Crystal  Symmetry  Case  Method  Remark  Largest shift of a host atom [Å]
tetragonal Bi2WO6  P4_2/mnm  neutral H_i center, cell size N_atoms = 36  r²SCAN  -  0.388
tetragonal La4RhPd  P4/mcc  neutral O_i center, cell size N_atoms = 24  r²SCAN  -  0.158
Zr6RhSb2  P31m  neutral H interstitial, 27-atom cell  r²SCAN  -  0.040
Zn7Se5Te2  R3m  neutral Se interstitial, 42-atom cell  r²SCAN  -  1.720
cubic Pt7Ag  Fm-3m  neutral H_i center, cell size N_atoms = 32  r²SCAN  -  0.078
monoclinic Y6As5Bi  C2/m  neutral O_i center, cell size N_atoms = 36  r²SCAN  -  0.577
Na2AgPO4  I-42m  neutral P vacancy, 32-atom cell  r²SCAN  -  1.920
trigonal Cd2Zn6S5Te3  P3m1  neutral O_i center, cell size N_atoms = 48  HSE  -  1.374
orthorhombic Na2NiO2  Cmc2_1  neutral V_O center (6-fold site), cell size N_atoms = 30  r²SCAN  -  0.092
orthorhombic La3ZnO  Imma  neutral C_i center, cell size N_atoms = 30  r²SCAN  doubtful: the cell, or its vacuum, may be too small for this result  0.741
tetragonal ZrBi  P4/nmm  neutral C_i center, cell size N_atoms = 32  GGA-PBEsol  -  0.153
tetragonal PbO  I4/m  neutral Pb_i center, cell size N_atoms = 24  r2SCAN+rVV10  -  0.847
trigonal SrPbTeO6  P312  neutral O_i center, cell size N_atoms = 27  HSE  -  0.928
orthorhombic Rb4AuBr3  Cmmm  neutral Rb_i center, cell size N_atoms = 32  r²SCAN  -  0.545
Mg15Si  P-6m2  neutral N interstitial, 48-atom cell  r²SCAN  -  0.109
hexagonal Hf6PtIn2  P-62m  neutral B_i center, cell size N_atoms = 27  r²SCAN  -  0.117
tetragonal Cu2STe  I-42d  neutral S_Cu center, cell size N_atoms = 32  r²SCAN  -  0.686
triclinic Ga7N2P3As2  P1  neutral V_Ga center (site 6 of 7), cell size N_atoms = 28  r²SCAN  -  0.459
triclinic SrAu10Zn2  P-1  neutral Au_i center, cell size N_atoms = 26  r²SCAN  -  0.485
tetragonal CaPt4Ge2  P4_2/mnm  neutral H_i center, cell size N_atoms = 28  r²SCAN  -  0.076
orthorhombic Rb2ZnGe  Cmcm  neutral Rb_i center, cell size N_atoms = 32  r²SCAN  -  1.547
monoclinic RhTaO4  P2/c  neutral Cu_i center, cell size N_atoms = 48  r²SCAN  -  0.147
rhombohedral CoPdO3  R-3  neutral Co_i center, cell size N_atoms = 40  r²SCAN  -  0.386
triclinic VNCl4  P-1  neutral N_i center, cell size N_atoms = 36  r2SCAN+D3(BJ)  -  3.018
tetragonal Y2AuIn8  P4/mmm  neutral Y_i center, cell size N_atoms = 33  r²SCAN  -  0.290
hexagonal Lu5Tl3  P6_3/mcm  neutral O_i center, cell size N_atoms = 32  r²SCAN  -  0.158
trigonal CsKSeF6  P312  neutral Li_i center, cell size N_atoms = 27  r²SCAN  -  0.537
orthorhombic Si13C  Imm2  neutral Si_i center, cell size N_atoms = 28  r²SCAN  -  1.046
monoclinic LuPb2SbO6  C2/m  neutral O_i center, cell size N_atoms = 30  r²SCAN  doubtful: the cell's symmetry or starting geometry may have kept it from a lower structure  0.276
TlCrF6  R-3  neutral Xe interstitial, 32-atom cell  r²SCAN  -  3.374
trigonal KNaTeBr6  P312  neutral Br_i center, cell size N_atoms = 27  r²SCAN  -  1.305
trigonal Y3SeS2  P-3m1  neutral S_i center, cell size N_atoms = 24  r²SCAN  -  0.353